Q: What does r2SCAN+rVV10 give for a single layer of NbOI2-type NbOI2 (at +2% biaxial strain, relaxed from a polar start) (remark: not checked against measurements)?
A: The valence band maximum relative to the vacuum above (at X) is -5.515 eV and the conduction band minimum relative to the vacuum above (at Y) is -4.262 eV.

Q: What does r2SCAN+rVV10 give for parallel-stacked bilayer ZrSe2 in the AbC BcA configuration (sites lettered from the bottom, anions in capitals) (remark: not checked against measurements)?
A: The valence band maximum relative to the vacuum above (at Γ) is -5.964 eV, the share of the valence band maximum on layer 1 from the bottom is 50 %, the share of the valence band maximum on layer 2 from the bottom is 50 %, the conduction band minimum relative to the vacuum above (at M) is -5.261 eV, the share of the conduction band minimum on layer 1 from the bottom is 50 % and the share of the conduction band minimum on layer 2 from the bottom is 50 %.

Task: estimate the optB86b-vdW result for the AbA CaC AbA CaC AbA stacking polytype of 5-layer MoS2 (sites lettered from the bottom, anions in capitals) (remark: not checked against measurements).
Answer: valence band maximum relative to the vacuum above -5.524 eV and conduction band minimum relative to the vacuum above -4.545 eV

Task: estimate the rev-vdW-DF2 with spin-orbit coupling result for monolayer GaSe-type AlS on a polar monolayer of CuInP2S6 (√3×√3 on 1×1 cells, rotated by 30°, the polar layer strained to fit, the polar layer's dipole away from GaSe-type AlS, which lies on its side without the Cu) (remark: not checked against measurements).
Answer: valence band maximum relative to the vacuum above (at 0.73 of the way from Γ to M in the supercell's folded zone) -6.344 eV, share of the valence band maximum on layer 1 from the bottom 12 %, share of the valence band maximum on layer 2 from the bottom 88 %, conduction band minimum relative to the vacuum above (at Γ in the supercell's folded zone) -4.967 eV, share of the conduction band minimum on layer 1 from the bottom 98 % and share of the conduction band minimum on layer 2 from the bottom 2 %

Q: What does r2SCAN+rVV10 give for a 3-layer stack of InSe in AbbA BccB CbbC stacking (sites lettered from the bottom, anions in capitals) (remark: not checked against measurements)?
A: The valence band maximum relative to the vacuum above (at 0.15 of the way from Γ to K) is -5.810 eV, the share of the valence band maximum on layer 1 from the bottom is 27 %, the share of the valence band maximum on layer 2 from the bottom is 49 %, the share of the valence band maximum on layer 3 from the bottom is 24 %, the conduction band minimum relative to the vacuum above (at Γ) is -4.502 eV and the share of the conduction band minimum on layer 1 from the bottom is 29 %.

Q: What does optB86b-vdW give for a 3-layer stack of α-In2Se3 (fourfold side down) in AbBcA CbBaC AbBcA stacking (sites lettered from the bottom, anions in capitals) (remark: not checked against measurements; rough, as the gap is nearly or fully closed)?
A: The valence band maximum relative to the vacuum above is -6.442 eV and the conduction band minimum relative to the vacuum above is -6.520 eV.

Q: What does HSE06 on r2SCAN+rVV10 geometries give for a bilayer of α-In2Se3-type Ga2Se3 (fourfold side up) on α-In2Se3-type Ga2Se3 (fourfold side down) in AbBcA BcAaB stacking (sites lettered from the bottom, anions in capitals) (remark: not checked against measurements)?
A: The valence band maximum relative to the vacuum above (at 0.32 of the way from Γ to M) is -5.270 eV, the share of the valence band maximum on layer 1 from the bottom is 50 %, the share of the valence band maximum on layer 2 from the bottom is 50 %, the conduction band minimum relative to the vacuum above (at Γ) is -3.561 eV, the share of the conduction band minimum on layer 1 from the bottom is 50 % and the share of the conduction band minimum on layer 2 from the bottom is 50 %.

Task: estimate the optB86b-vdW result for a 3-layer stack of GaSe in AbbA BccB CbbC stacking (sites lettered from the bottom, anions in capitals) (remark: not checked against measurements).
Answer: valence band maximum relative to the vacuum above -5.496 eV and conduction band minimum relative to the vacuum above -4.255 eV

Task: estimate the rev-vdW-DF2 with spin-orbit coupling result for a 4-layer stack of H-MoTe2 in AbA BcB CbC BcB stacking (sites lettered from the bottom, anions in capitals) (remark: not checked against measurements).
Answer: valence band maximum relative to the vacuum above (at K) -4.943 eV, share of the valence band maximum on layer 1 from the bottom 1 %, share of the valence band maximum on layer 2 from the bottom 43 %, share of the valence band maximum on layer 3 from the bottom 10 %, share of the valence band maximum on layer 4 from the bottom 46 % and conduction band minimum relative to the vacuum above (at 0.60 of the way from Γ to K) -4.160 eV

Task: estimate the DFT (PBEsol) result for a Ga2S3 monolayer in the α-In2Se3 structural family (at +2% biaxial strain, relaxed from a polar start, fourfold metal below and sixfold above) (remark: not checked against measurements).
Answer: valence band maximum relative to the vacuum above -6.907 eV and conduction band minimum relative to the vacuum above -5.340 eV

Task: estimate the rev-vdW-DF2 with spin-orbit coupling result for monolayer SnS2 on a polar monolayer of α-In2Se3-type Ga2S3 (1×1 on 1×1 cells, the polar layer strained to fit, the polar layer's dipole towards SnS2, which lies on its fourfold side) (remark: not checked against measurements).
Answer: valence band maximum relative to the vacuum above (at 0.33 of the way from Γ to M) -5.787 eV, share of the valence band maximum on layer 1 from the bottom 100 %, share of the valence band maximum on layer 2 from the bottom 0.00 %, conduction band minimum relative to the vacuum above (at M) -5.439 eV, share of the conduction band minimum on layer 1 from the bottom 4 % and share of the conduction band minimum on layer 2 from the bottom 96 %

Q: What does DFT-LDA give for a 5-layer stack of WS2 in AbA BcB CbC BcB AbA stacking (sites lettered from the bottom, anions in capitals) (remark: not checked against measurements)?
A: The valence band maximum relative to the vacuum above is -5.219 eV and the conduction band minimum relative to the vacuum above is -4.276 eV.

Q: What does DFT-LDA give for 5L-WSe2 in the AbA BcB AbA BaB AcA configuration (sites lettered from the bottom, anions in capitals) (remark: not checked against measurements)?
A: The valence band maximum relative to the vacuum above is -5.109 eV and the conduction band minimum relative to the vacuum above is -4.149 eV.

Task: estimate the rev-vdW-DF2 result for a MoSe2/WSe2/MoSe2 trilayer with AbA CaC AbA stacking (sites lettered from the bottom, anions in capitals, strained to a common lattice) (remark: not checked against measurements).
Answer: valence band maximum relative to the vacuum above -5.236 eV and conduction band minimum relative to the vacuum above -4.170 eV

Q: What does rev-vdW-DF2 give for an antiparallel bilayer of boron phosphide on MoS2 in AbA Ba stacking (sites lettered from the bottom, anions in capitals, strained to a common lattice) (remark: not checked against measurements)?
A: The valence band maximum relative to the vacuum above is -5.292 eV and the conduction band minimum relative to the vacuum above is -4.369 eV.

Task: estimate the DFT-LDA result for a bilayer of WSSe (S-W-Se from the bottom) in AbA CbC stacking (sites lettered from the bottom, anions in capitals) (remark: not checked against measurements).
Answer: valence band maximum relative to the vacuum above -4.682 eV and conduction band minimum relative to the vacuum above -3.559 eV

Q: What does r2SCAN+rVV10 give for a WS2 monolayer on a polar single-layer CuBiP2S6 substrate (2×2 on 1×1 cells, the polar layer strained to fit, the polar layer's dipole away from WS2, which lies on its side without the Cu) (remark: not checked against measurements)?
A: The valence band maximum relative to the vacuum above (at Γ in the supercell's folded zone) is -5.875 eV, the share of the valence band maximum on layer 1 from the bottom is 6 %, the share of the valence band maximum on layer 2 from the bottom is 94 %, the conduction band minimum relative to the vacuum above (at K in the supercell's folded zone) is -4.167 eV, the share of the conduction band minimum on layer 1 from the bottom is 89 % and the share of the conduction band minimum on layer 2 from the bottom is 11 %.

Q: What does r2SCAN+rVV10 give for a 3-layer stack of MoSi2N4 in AbBcBbA BaAcAaB AbBcBbA stacking (sites lettered from the bottom, anions in capitals) (remark: not checked against measurements)?
A: The valence band maximum relative to the vacuum above (at Γ) is -5.392 eV, the share of the valence band maximum on layer 1 from the bottom is 22 %, the share of the valence band maximum on layer 2 from the bottom is 56 %, the share of the valence band maximum on layer 3 from the bottom is 22 %, the conduction band minimum relative to the vacuum above (at K) is -3.561 eV and the share of the conduction band minimum on layer 1 from the bottom is 33 %.

Task: estimate the rev-vdW-DF2 result for a vdW stack of 4 MoSe2 monolayers in an AbA/BcB/CbC/AcA arrangement (sites lettered from the bottom, anions in capitals) (remark: not checked against measurements).
Answer: valence band maximum relative to the vacuum above -5.198 eV and conduction band minimum relative to the vacuum above -4.260 eV

Task: estimate the rev-vdW-DF2 result for a parallel-stacked PtSe2 (top)/SnS2 (bottom) bilayer in the AbC AbC configuration (sites lettered from the bottom, anions in capitals, strained to a common lattice) (remark: not checked against measurements).
Answer: valence band maximum relative to the vacuum above -5.780 eV and conduction band minimum relative to the vacuum above -5.456 eV

Task: estimate the r2SCAN+rVV10 result for a 5-layer stack of BN in Ab Bc Ab Ca Ab stacking (sites lettered from the bottom, anions in capitals) (remark: not checked against measurements).
Answer: valence band maximum relative to the vacuum above (at 0.95 of the way from Γ to K) -6.019 eV, share of the valence band maximum on layer 1 from the bottom 0.00 %, share of the valence band maximum on layer 2 from the bottom 0.00 %, share of the valence band maximum on layer 3 from the bottom 7 %, share of the valence band maximum on layer 4 from the bottom 79 % and share of the valence band maximum on layer 5 from the bottom 14 %

Task: estimate the HSE06 on r2SCAN+rVV10 geometries result for 2D GeSe (monolayer, SnS prototype) (at +4% strain along the zigzag axis with the other axis held, relaxed from a polar start) (remark: not checked against measurements).
Answer: valence band maximum relative to the vacuum above (at 0.75 of the way from Γ to X) -5.347 eV and conduction band minimum relative to the vacuum above (at 0.78 of the way from Γ to X) -3.264 eV

Q: What does rev-vdW-DF2 give for the HfSe2/Ga2Se3 heterobilayer with polar α-In2Se3-type Ga2Se3 (1×1 on 1×1 cells, the polar layer strained to fit, the polar layer's dipole away from HfSe2, which lies on its sixfold side) (remark: not checked against measurements)?
A: The valence band maximum relative to the vacuum above is -5.681 eV and the conduction band minimum relative to the vacuum above is -5.239 eV.

Task: estimate the rev-vdW-DF2 with spin-orbit coupling result for an antiparallel bilayer of CdI2-type ZnCl2 on H-MoTe2 in AbA BaC stacking (sites lettered from the bottom, anions in capitals, strained to a common lattice) (remark: not checked against measurements).
Answer: valence band maximum relative to the vacuum above (at K) -4.850 eV, share of the valence band maximum on layer 1 from the bottom 100 %, share of the valence band maximum on layer 2 from the bottom 0.00 %, conduction band minimum relative to the vacuum above (at K) -3.857 eV, share of the conduction band minimum on layer 1 from the bottom 100 % and share of the conduction band minimum on layer 2 from the bottom 0.00 %

Task: estimate the r2SCAN+rVV10 result for a bilayer of MoSSe (S-Mo-Se from the bottom) on WSe2 in AbA BcB stacking (sites lettered from the bottom, anions in capitals, strained to a common lattice) (remark: not checked against measurements).
Answer: valence band maximum relative to the vacuum above (at K) -4.750 eV, share of the valence band maximum on layer 1 from the bottom 100 %, share of the valence band maximum on layer 2 from the bottom 0.00 %, conduction band minimum relative to the vacuum above (at K) -4.002 eV, share of the conduction band minimum on layer 1 from the bottom 0.00 % and share of the conduction band minimum on layer 2 from the bottom 100 %

Task: estimate the rev-vdW-DF2 result for a parallel heterobilayer of PtS2 on HfS2 with AbC BcA stacking (sites lettered from the bottom, anions in capitals, strained to a common lattice) (remark: not checked against measurements).
Answer: valence band maximum relative to the vacuum above -6.413 eV and conduction band minimum relative to the vacuum above -5.426 eV

Task: estimate the optB86b-vdW result for monolayer GaS on a polar monolayer of α-In2Se3 (2×2 on √3×√3 cells, rotated by 30°, the polar layer strained to fit, the polar layer's dipole away from GaS, which lies on its sixfold side) (remark: not checked against measurements).
Answer: valence band maximum relative to the vacuum above -6.245 eV and conduction band minimum relative to the vacuum above -5.664 eV

Q: What does r2SCAN+rVV10 give for monolayer H-MoTe2 on a polar monolayer of α-In2Se3-type Ga2S3 (1×1 on 1×1 cells, the polar layer strained to fit, the polar layer's dipole towards H-MoTe2, which lies on its fourfold side) (remark: not checked against measurements)?
A: The valence band maximum relative to the vacuum above (at K) is -5.082 eV, the share of the valence band maximum on layer 1 from the bottom is 0.00 %, the share of the valence band maximum on layer 2 from the bottom is 100 %, the conduction band minimum relative to the vacuum above (at K) is -3.888 eV, the share of the conduction band minimum on layer 1 from the bottom is 0.00 % and the share of the conduction band minimum on layer 2 from the bottom is 100 %.

Q: What does DFT (PBEsol) give for an NbOI2-type monolayer of NbOCl2 (at +1% biaxial strain, relaxed from a polar start) (remark: not checked against measurements)?
A: The valence band maximum relative to the vacuum above is -5.932 eV and the conduction band minimum relative to the vacuum above is -5.064 eV.

Task: estimate the r2SCAN+rVV10 result for monolayer GaS on a polar monolayer of CuInP2S6 (√3×√3 on 1×1 cells, rotated by 30°, the polar layer strained to fit, the polar layer's dipole away from GaS, which lies on its side without the Cu) (remark: not checked against measurements).
Answer: valence band maximum relative to the vacuum above (at 0.47 of the way from Γ to M in the supercell's folded zone) -6.414 eV, share of the valence band maximum on layer 1 from the bottom 8 %, share of the valence band maximum on layer 2 from the bottom 92 %, conduction band minimum relative to the vacuum above (at Γ in the supercell's folded zone) -4.689 eV, share of the conduction band minimum on layer 1 from the bottom 98 % and share of the conduction band minimum on layer 2 from the bottom 2 %

Q: What does HSE06 on r2SCAN+rVV10 geometries give for the AbA CaC configuration of single-layer WSSe atop single-layer WSe2 with the Se face of the Se-W-S sandwich in contact (sites lettered from the bottom, anions in capitals, strained to a common lattice) (remark: not checked against measurements)?
A: The valence band maximum relative to the vacuum above (at Γ) is -6.038 eV, the share of the valence band maximum on layer 1 from the bottom is 22 %, the share of the valence band maximum on layer 2 from the bottom is 78 %, the conduction band minimum relative to the vacuum above (at K) is -4.185 eV, the share of the conduction band minimum on layer 1 from the bottom is 0.00 % and the share of the conduction band minimum on layer 2 from the bottom is 100 %.

Q: What does HSE06 on r2SCAN+rVV10 geometries give for monolayer MgCl2 on monolayer H-MoTe2 in antiparallel AbA BaC stacking (sites lettered from the bottom, anions in capitals, strained to a common lattice) (remark: not checked against measurements)?
A: The valence band maximum relative to the vacuum above (at K) is -5.111 eV, the share of the valence band maximum on layer 1 from the bottom is 100 %, the share of the valence band maximum on layer 2 from the bottom is 0.00 %, the conduction band minimum relative to the vacuum above (at K) is -3.662 eV, the share of the conduction band minimum on layer 1 from the bottom is 100 % and the share of the conduction band minimum on layer 2 from the bottom is 0.00 %.